compound  case  theory  remark  ΔEr (each adsorbed species calculated separately) [eV]
reaction Ru(dmbd)(CO)2* → Ru(dmbd)(CO)* + CO* on Al/Ru-terminated RuAl(110)  dmbd: 2,3-dimethylbutadiene  optB88-vdW//rev-vdW-DF2  this method puts whole depositions too far uphill  -0.40